DFT results

| crystal | space group | case | theory | remark | result |
|---|---|---|---|---|---|
| SiO₂ (amorphous, 4.1 surface OH per nm²) | - | Si atom (in C7H20NSi, which has no bond to the surface; bonded to 3 C and N) of reacted SiMe3(NEt2) (turned into C7H20NSi (with H from the slab, with no bond to the surface)), adsorbate coverage of 0.69 per nm² | HSE06 ΔSCF on r²SCAN+rVV10 geometries | not checked against measurements; one small patch, and a learned potential made the glass; the surface is metastable, as it has a lower form; other products may be lower | core-level Si 2p3/2 binding-energy shift (relative to Si bonded to N and 3 C in gaseous SiMe3(NEt2)) 1.08 eV |
| one ruthenium atom adsorbed on the (0001) surface of ruthenium already carrying 5.9 iodine atoms per square nanometer | - | in-plane cell area 1.02 nm² | rev-vdW-DF2 | - | net atoms-in-molecules (AIM) charge of the adsorbate 0.11 e; work function shift upon adsorption 0.02 eV; maximum harmonic vibrational wavenumber of the adsorbate 203 cm^-1 |
| polar o-phase (Pca21) ZrO₂ containing uncompensated O vacancies at a site concentration of 3.12% | - | film orientation: (111), biaxial strain: +2%, cell: Zr₃₂O₆₂ | DFT-PBEsol | not checked against measurements | unit-cell parameter a 5.298 Å; cell length b 5.091 Å; c 5.085 Å |
| gas-phase dissociative ionization e⁻ + GaF3(NHMe2) → GaF3 + HNMe2⁺ + 2 e⁻ | - | - | PBE0-D3(BJ)//ωB97X-D3(BJ) | not checked against measurements | thermodynamic threshold (T = 0 K) 9.84 eV |
| SiCl2 adsorbed on Ru/Si-terminated CsCl-type RuSi(110) | - | - | detailed balance with unit sticking on r²SCAN+rVV10//rev-vdW-DF2 | the same calculation in rev-vdW-DF2 missed its lab check on binding energies | log₁₀ of the desorption rate coefficient in s⁻¹ at 200 °C -12.9; log₁₀ of the desorption rate coefficient in s⁻¹ at 300 °C -7.7; log₁₀ of the desorption rate coefficient in s⁻¹ at 400 °C -4.1 |
| aqueous half-reaction [VO2Cl(OH)]⁻ + H2O + H⁺ + e⁻ ⇌ [VOCl(OH)2(H2O)]⁻ | - | - | LC-ωPBE-D3(BJ)/SMD//B3LYP-D4 with no outer waters | the same calculation in ωB97M-V/SMD missed its lab check; the method's mean absolute error on like measurements is 0.44 V | E°_red (vs. SHE) 0.53 V |
| W occupying Si sites at a symmetric tilt boundary in C11b MoSi₂ (boundary plane (112), tilt axis [11̄0]) | - | GB solute coverage = 1.22 atoms nm⁻² | DFT-r2SCAN | - | d_min(W-Si) 2.41 Å; d_min(W-Mo) 2.60 Å; Bader charge of the W solute 0.29 e; Δδn (normal expansion, relative to clean GB) 0.02 Å |
| polar orthorhombic (Pca21) Hf0.5Zr0.5O2 with In on 6.25% of the cation sites and Ta on 6.25% of the cation sites | - | stress-free, one quasi-random Hf14Zr14In2Ta2O64 cell | r²SCAN+rVV10 | - | Born effective charge Z* of In (average) 3.68 e; Born effective charge Z* of Hf (average) 5.25 e; Born effective charge Z* of Zr (average) 5.34 e; Born effective charge Z* of Ta (average) 6.23 e; Born effective charge Z* of O (average) -2.63 e |
| interstitial O in amorphous In-Ga-Zn oxide (In:Ga:Zn = 1:3:2) | - | charge -2, as an oxide ion, with O bonded to Ga at 1.97 Å, Ga at 2.12 Å, In at 2.13 Å, In at 2.22 Å | DFT-r2SCAN | a learned potential made the glass | wavenumber of the highest harmonic normal mode of the defect in a frozen host 520 cm^-1; Bader effective charge of that O -1.31 e |
| HfZrO₄ (hafnium zirconium oxide) | Cmmm | substitutional C on the Zr site | r²SCAN with HSE06 band edges | the carriers may be the host's own; a charge may not be stable | highest stable charge state 4 e |
| pair of neutral Y and La atoms in vacuum | - | interaction energy as a fraction of the bare internuclear repulsion, lowest state identified | scalar-relativistic r²SCAN | not checked against measurements | screening function at an interatomic distance of 0.35 Å 0.0920; screening function at an interatomic distance of 0.4 Å 0.0720; screening function at an interatomic distance of 0.45 Å 0.0581; screening function at an interatomic distance of 0.5 Å 0.0478; screening function at an interatomic distance of 0.6 Å 0.0329; screening function at an interatomic distance of 0.7 Å 0.0224 |
| low-density non-crystalline InGaZnO₄ (mass density 4.75 g/cm³) | - | O atom (bonded to 2 In and 1 Zn at 1.89 to 2.07 Å), non-defective cell, melt-quench realization 7 | LAK on r²SCAN geometries | such values missed their lab check; a learned potential made the glass | oxygen-17 quadrupolar coupling C_Q 4.70 MHz |
| the reaction NH3* + Cl* → NH2* + HCl* on Ni/Si-terminated NiSi(010) (axes b < a < c) | - | - | rev-vdW-DF2 | not checked against measurements | reaction energy at infinite separation of the adsorbed species 1.24 eV |
| clean anatase TiO₂(101) surface | - | ordered monolayer of the alcohol C12H26O (R-OH → RO* + H*, R = dodecyl, H* on a surface anion), Γ = 3.45 molecules nm⁻², 2/cell | rev-vdW-DF2 | protons moved, so the layer isn't quite the equation's product | number of gauche torsions along the tails, Ng 0 per cell; mean number of adsorbate–substrate bonds 1 per molecule; average length of the bonds between the molecule's oxygen and surface titanium 2.24 Å |
| clean TiN(100) | - | surface Ti atom (bonded to 5 N, and to O of the adsorbate; level with the adsorbate-free surface's top heavy atom; one of 2 alike) beside reacted EtCOOH (split into C3H5O2 (on Ti) and H (on Ti)), adsorbate coverage of 0.86 per nm² | RPBE ΔSCF on r²SCAN+rVV10 geometries | its lab check passed, but had no case like this; its calibration, in a metal, may not carry over; other products may be lower | Ti 2p3/2 core-electron binding energy (CEBE) from EF on a scale anchored to one measured line 455.10 eV |
| pair of neutral Ge and Os atoms in vacuum | - | lowest electronic state obtained, classical binary collision, repulsive part of the potential only, osmium on germanium at rest, incident energy in the lab frame | scalar-relativistic r²SCAN | not checked against measurements | nuclear stopping cross section per target atom at a projectile energy of 362 eV 664 eV Å²; nuclear stopping cross section per target atom at a projectile energy of 1086 eV 1290 eV Å²; nuclear stopping cross section per target atom at a projectile energy of 3619 eV 2440 eV Å²; nuclear stopping cross section per target atom at a projectile energy of 10857 eV 4130 eV Å² |
| a 4-atom Al cluster on Ir(111) | - | unreacted with the surface | DFT-PBEsol | the same calculation in r2SCAN+rVV10 missed its lab check | energy of the heaped or upright form less the flat-lying form 1.67 eV |
| half-monolayer (2×1) phase of O in triply coordinated sites on Mo(110) | - | surface Mo atom (bonded to O and 10 Mo, and to F of the adsorbate; 1.1 Å below the adsorbate-free surface's top heavy atom; one of 4 alike) beside reacted MoF6 (split into F4Mo (on Mo and O) and 2 × F (on Mo)), adsorbate coverage of 0.89 per nm² | RPBE ΔSCF on r²SCAN+rVV10 geometries | its lab check passed, but had no case like this; other products may be lower | Mo 3d5/2 core-electron binding energy (CEBE) from EF on a scale anchored to one measured line 228.05 eV; XPS chemical shift of Mo 3d5/2 from the substrate component 0.16 eV |
| LaIrAs (lanthanum iridium arsenide) | I4₁md | DFT-r2SCAN optimised crystal structure | PBEsol + Boltzmann transport with a constant mean free path | the same calculation in r2SCAN missed its lab check | apparent carrier conc. n_Hall at 295 K (from magnitude of avg. RH) 2.59 ×10²² cm⁻³; ratio of Hall mobility to mean free path (in nm) at 295 K 1.11 cm² V⁻¹ s⁻¹ |
| pair of neutral Sn and Ta atoms in vacuum | - | spin treatment: unrestricted, state: lowest found | scalar-relativistic r²SCAN | - | number of unpaired electrons (nα − nβ) at r = 1 Å 1; number of unpaired electrons (nα − nβ) at r = 1.1 Å 1; number of unpaired electrons (nα − nβ) at r = 1.2 Å 3; number of unpaired electrons (nα − nβ) at r = 1.3 Å 3; number of unpaired electrons (nα − nβ) at r = 1.4 Å 3; number of unpaired electrons (nα − nβ) at r = 1.5 Å 3 |
| second transition state in the aqueous cleavage of the Si-N bond of Si(OH)3-NHSiH3 (a cluster model of silicon nitride) by water | - | 3 further explicit waters, in pure water, associative path; at this point: Si-N breaks | ωB97M-V/SMD//B3LYP-D4 | - | Wiberg bond order between the central Si and the leaving N 0.19; IAO atomic charge at the Si centre 1.90 e; intrinsic atomic orbital (IAO) charge of the departing nitrogen -0.97 e |
| amorphous Ta2O5 with 4.7 OH per nm² | - | reaction O-H* + HfCl4 → O-HfCl3* + HCl at a full inhibitor layer of acetic acid (bound by AcOH + OH* → C2H3O2* + H2O; 3.9 per nm²), less one molecule per cell,, 1.27 nm² cell, gas at 10 Pa | transition-state theory on optB88-vdW//r²SCAN+rVV10 | not checked against measurements; one patch of a glass that a learned potential made; the slab has a lower form; with estimated vibrations | activation energy of the reaction from the adsorbed state, from the local Arrhenius slope at 250 °C 0.40 eV; lg(k/s⁻¹) for the reaction starting from the adsorbed state, 250 °C 9.3; base-10 logarithm of the reactive sticking coefficient, 250 °C 0.0 |
| 180° DW on (100) in o-HfO₂ (Pca21) | - | with the tetragonal pattern reversed and the polar layers in register, at -2% biaxial strain across the polar axis | DFT-r2SCAN | not checked against measurements | domain wall energy density 197.8 mJ/m²; DW motion barrier, whole wall one step, O crossing the cation plane 42.0 mJ/m²; change in P across the wall, with O moving through the cation plane 135.4 μC cm⁻² |
| supported Ir_2 cluster on a graphene sheet | - | unreacted with the surface | DFT-PBEsol | the same calculation in r2SCAN+rVV10 missed its lab check | energy of the heaped or upright form less the flat-lying form -0.44 eV |
| an isolated pair of neutral Ag and Te atoms | - | lowest electronic state found, positive if the Te end is positive | scalar-relativistic r²SCAN | - | dipole moment μ at an interatomic distance of 1.4 Å -0.88 D; dipole moment μ at an interatomic distance of 1.5 Å -1.39 D; dipole moment μ at an interatomic distance of 1.6 Å -1.78 D; dipole moment μ at an interatomic distance of 1.8 Å -2.36 D; dipole moment μ at an interatomic distance of 2 Å -2.77 D; dipole moment μ at an interatomic distance of 2.2 Å -3.09 D |
| 4H-SiC (P63mc) with Ga on 1.56% of the Si sites (7.6×10²⁰ cm⁻³) | - | periodic array of neutral dopants, site beside 4 C (hexagonal), at the undoped r2SCAN lattice, site symmetry 3m, no spin-orbit coupling | TASK on r²SCAN geometries | the same calculation in HSE06 missed its lab check; another form is close in energy, and other methods may prefer it | optical effective mass of the undoped host at the same hole concentration in the rigid-band approximation 1.05 m₀; unscreened ħω_p (undoped host, rigid bands, same hole concentration) 0.999 eV |
| a-In-Ga-O (In:Ga = 3:1) containing an O_i defect | - | site geometry at q = 0: peroxide, O(1)–In 2.11, 2.13 Å, O(2)–In 2.12 Å, O(2)–Ga 2.14 Å | HSE06 (relaxed in HSE06) | a learned potential made the glass; not checked against measurements, and a related check on crystals missed; one site in one model | (2−/−) defect level below the bottom of the conduction band 1.20 eV; (2−/−) defect level above the top of the valence band 1.09 eV |
| precursor complex in the gas-phase ligand metathesis of MoI₄ with Si₂H₆ giving MoHI₃ and SiH₃SiH₂I | - | triplet state | PW6B95-D3(BJ)//ωB97X-D3(BJ) | not checked against measurements | H − H(separated reactants) at 298 K -17.2 kJ mol⁻¹ |
| the reaction ZrI4* → ZrI3* + I* on Si-terminated ZrSi2(021) (axes c < a < b) | - | - | harmonic transition-state theory on rev-vdW-DF2 | this method missed its lab check on barriers | 200 °C forward rate constant, log10(k/s⁻¹) 11.3; 300 °C forward rate constant, log10(k/s⁻¹) 11.4; 400 °C forward rate constant, log10(k/s⁻¹) 11.6; base-10 logarithm of the per-site reverse rate constant in s⁻¹ at 300 °C and unit coverages 3.4; log10 of the reaction probability per gas-surface collision at 300 °C 0.0 |
| amorphous indium gallium zinc oxide with an atomic ratio of In:Ga:Zn = 3:1:2 | - | O atom (bonded to 1 In and 2 Ga at 1.82 to 2.17 Å), non-defective cell, melt-quench realization 5 | HSE06 on r²SCAN geometries | such values missed their lab check; a learned potential made the glass | oxygen-17 quadrupolar coupling C_Q 5.46 MHz |
| the aqueous cleavage of the Ga-O bond of Ga(OH)2(H2O)-OZn(OH)(H2O)2 (a cluster model of an oxide of In, Ga, Zn or Sn, such as IGZO or ITO) by HF with H3O⁺ | - | 3 further explicit waters, etchant at 1 mol/L, its parts already together, a path on which the metal first binds the new group | B3LYP-D4/C-PCM | this method missed its lab check; the metal has fewer neighbors than in many solids, so may react far more easily than its film; the metal may hold too few waters; ωB97M-V's barriers on metals are below measured ones; forms with a further bridge, which can be much lower, were left out | increase in Gibbs energy at 25 °C across the pair of points setting the barrier in ωB97M-V 63.3 kJ mol⁻¹ |
| an O vacancy with 2 N in place of 2 O beside it near the interface of amorphous Al2O3 on amorphous InGa3Zn2O8 | - | 0.3 Å into the amorphous InGa3Zn2O8 from interface 1 | TASK | one site in one model; a metastable level in HSE06; includes a wider rearrangement of the stack; the same calculation in HSE06 missed its lab check | E(+3/+2) − EV, with EV of amorphous InGa₃Zn₂O₈ 1.75 eV; E(+2/+1) − EV, with EV of amorphous InGa₃Zn₂O₈ 0.49 eV |